Computed values

1. Nb$_{2}$AsP (Pc), neutral F at an interstitial site (F$_{\mathrm{i}}$), 32 atoms per supercell, pure elements as reference: SG4 (remark: doubtful: it includes the strain energy of another functional's geometry) formation energy E$_{f}$ -0.90 eV
2. Mo$_{2}$S$_{3}$Te (Pmc2$_{1}$): rVV10 theoretical lowest direct bandgap 1.168 eV
3. MoIrCo$_{3}$Ni$_{3}$ (P-4m2), neutral Ir antisite on the Ni site (Ir$_{\mathrm{Ni}}$) (next to 4 Co, 4 Ir and 4 Ni), supercell size: 32 atoms: r2SCAN+rVV10 electronic density of states near the Fermi level (within about 0.4 eV) 0.956 states/eV per atom, spin polarisation of the electronic states near the Fermi level -8.67 %, total spin moment per cell 26.06 μB, max. atomic spin moment m$_{s}$ 1.792 μB
4. K2SbBr5 (C2): GGA-PBEsol directionally averaged hole effective mass (harmonic mean) 0.928 m0
5. Hf$_{2}$ZrSe$_{4}$Te$_{2}$ (Cm): DFT-LDA electronic density of states near the Fermi level (within about 0.2 eV) 0.128 states/eV per atom
6. Ba$_{2}$Nb$_{5}$O$_{9}$ (P4/mmm), Sb-for-Nb substitution (Sb$_{\mathrm{Nb}}$) (5-fold site), 1 out of 10: GGA-PBEsol substitution energy E$_{sub}$ 4.88 eV
7. BiGaO$_{3}$ (P2$_{1}$/c), Zn-for-Ga substitution (Zn$_{\mathrm{Ga}}$), 1 out of 8: HSE theoretical largest E$_{g}$ near the Fermi energy 3.016 eV, theoretical energy separation between the highest filled and lowest empty states 1.262 eV, total spin moment per cell 1 μB, max. atomic spin moment m$_{s}$ 0.217 μB
8. Mg3YSc3, (0001) film, about 13 Å thick (on the ordered crystal's own axes): r²SCAN E$_{vac}$ − E$_{F}$ 3.76 eV
9. BaPd$_{2}$Ga (Pmmn): r2SCAN-L (remark: doubtful: it includes the strain energy of another functional's geometry) formation enthalpy -0.71 eV per atom
10. TiRh, slab cut parallel to the (001) plane, thickness ≈ 8 Å, Au substituted for the outermost Rh: DFT-LDA electronic density of states near the Fermi level (within about 0.2 eV) 0.994 states/eV per atom, spin polarisation of the electronic states near the Fermi level 0.35 %, max. atomic spin moment m$_{s}$ 0.403 μB
11. Hf$_{2}$Cu$_{2}$Ga (P4/mbm): AM05 (remark: doubtful: it includes the strain energy of another functional's geometry) formation enthalpy -0.28 eV per atom
12. FeSeO$_{4}$ (Pmn2$_{1}$), (100) surface, film thickness 11.9 Å: PET-OMat-S (machine-learned potential) (remark: not the ground state) surface energy 0.31 J/m2
13. TaW$_{3}$MoN$_{5}$ (P3m1), Cl-for-N substitution (Cl$_{\mathrm{N}}$) (site 1 of 5), 1 out of 20: r²SCAN cell parameter a 2.897 angstrom, cell length c 14.57 angstrom, average bond length at the dopant site (6 nearest neighbors) 2.421 angstrom, lattice volume change on a per-atom basis 2.826 %
14. H$_{2}$FePO$_{5}$ (C2/c), Ni-for-Fe substitution (Ni$_{\mathrm{Fe}}$), 1 out of 4: optPBE-vdW (remark: not the ground state) substitution energy E$_{sub}$ 1.37 eV
15. CoNiCu4 (Cm), (010) surface, 6.1 Å film: r²SCAN E$_{vac}$ − E$_{F}$ 4.46 eV
16. HfZrS3Se (C2/m), sheet, 1 layer: r2SCAN+D3(BJ) directionally averaged hole effective mass (harmonic mean) 0.246 m0
17. Ag$_{10}$AlCd (C2/m): r²SCAN theoretical band gap 0.00 eV
18. BaVF$_{6}$ (R-3), (11-20) surface, film thickness 3.7 Å: PET-OMat-S+D3(BJ) (machine-learned potential) surface energy 0.35 J/m2
19. VCo3Ni4 (I4/mmm): GGA-PBEsol net magnetization 0.60 μB/atom
20. BaMg$_{2}$AuZn (I4mm), neutral Ba monovacancy (V$_{\mathrm{Ba}}$), supercell size: 25 atoms: r²SCAN average outward breathing displacement of the defect's nearest neighbours -0.027 angstrom, max. displacement of host atoms 0.098 angstrom
21. Ca4Au5Si3 (Cm): r²SCAN electronic density of states near the Fermi level (within about 0.4 eV) 0.308 states/eV per atom
22. SnGeSi$_{10}$ (Pmm2), P-for-Si substitution (P$_{\mathrm{Si}}$) (site 8 of 10), 1 out of 20: DFT-LDA (remark: doubtful) total spin moment per cell 0.086 μB, max. atomic spin moment m$_{s}$ 0.025 μB
23. PuRu$_{2}$Si$_{2}$ (I4/mmm), In-for-Si substitution (In$_{\mathrm{Si}}$), 1 out of 10: GGA-PBEsol electronic density of states near the Fermi level (within about 0.4 eV) 1.750 states/eV per atom, spin polarisation of the electronic states near the Fermi level 69.32 %, total spin moment per cell 25.34 μB, max. atomic spin moment m$_{s}$ 4.778 μB
24. VSnO$_{4}$ (I4$_{1}$md), (110) surface, film thickness 9.2 Å: GGA-PBEsol theoretical band gap 0.00 eV
25. Mg$_{2}$Cu$_{3}$Ga (P6$_{3}$/mmc), Sn-for-Ga substitution (Sn$_{\mathrm{Ga}}$), 1 out of 6: MACE-MPA-0 (machine-learned potential) substitution energy E$_{sub}$ 0.53 eV
26. YGeS (I4/mmm), (100) surface, 5.6 Å film: GGA-PBEsol theoretical band gap 0.00 eV
27. Zr$_{3}$AuC (Cmcm): GGA-PBEsol electronic density of states near the Fermi level (within about 0.2 eV) 0.595 states/eV per atom, modulus of rigidity (Hill average) 72.43 GPa, polycrystalline Young's modulus (Hill) 187.9 GPa, Voigt-Reuss-Hill Poisson ratio ν$_{VRH}$ 0.297, longitudinal sound velocity v$_{l}$ (polycrystalline) 5.250 km/s, aggregate shear-wave velocity V$_{S}$ 2.821 km/s
28. ZrGa$_{2}$ (Cmmm), Hf-for-Zr substitution (Hf$_{\mathrm{Zr}}$), with 25% hafnium: r2SCAN+rVV10 (remark: doubtful: the k-mesh, or the interpolation on it, may be too coarse) electronic density of states near the Fermi level (within about 0.4 eV) 0.320 states/eV per atom
29. Na$_{2}$Tl$_{3}$Br$_{5}$ (C2/m): GAM (remark: doubtful) average electron effective mass 0.48 m0
30. KLiS, slab cut parallel to the (100) plane, thickness ≈ 13 Å, Rb substituted for the outermost K: GGA-PBEsol E$_{vac}$ − E$_{CBM}$ 1.41 eV
31. Sc$_{3}$NiAl$_{5}$ (P-62m), (10-10) surface, film thickness 5.8 Å: GGA-PBEsol E$_{vac}$ − E$_{F}$ 3.71 eV
32. (100) AlGaSe4Sr surface (P4/nbm), film 15.3 angstroms in thickness: GGA-PBEsol surface energy 0.26 J/m2